formula	space group	theory	bulk modulus B [GPa]
Be2Cs2Br3Cl3	P1	PET-OMat-S (machine-learned potential)	8
gallium aluminum arsenide (GaAlAs2)	P2/m	PET-OMAD-S (machine-learned potential)	59
lanthanum silver oxide (La2Ag2O5)	C2/m	SevenNet-l3i5 (machine-learned potential)	91
Cu3GeN	Pm-3m	PET-MAD-S 1.6 (machine-learned potential)	126